Calculated properties

| Compound | Space group | Functional | Spin polarisation of the current, negative for the minority spin [%] | Lowest plasma frequency of any direction [eV] | Highest plasma frequency of any direction [eV] | Resistivity times mean free path [10⁻¹⁶ Ω m²] | Resistivity times mean free path, along the best axis [10⁻¹⁶ Ω m²] | Resistivity times mean free path, along the worst axis [10⁻¹⁶ Ω m²] |
|---|---|---|---|---|---|---|---|---|
| LaRhCd | P-62m | DFT-r2SCAN | 0.0 | 3.26 | 3.53 | 20.8 | 18.8 | 22.0 |